First-principles data

At the DFT (r2SCAN) level, a neutral In vacancy in SrPtIn2 (space group Cmcm) shows a change of the net moment by a vacancy of 0.00 μB.
At the r²SCAN+rVV10 level, CsSb$_2$S$_4$ (space group P$\bar{1}$, #2) shows a depth of the self-trapped hole's level of 0.92 eV and a hole self-trapping energy of 0.304 eV.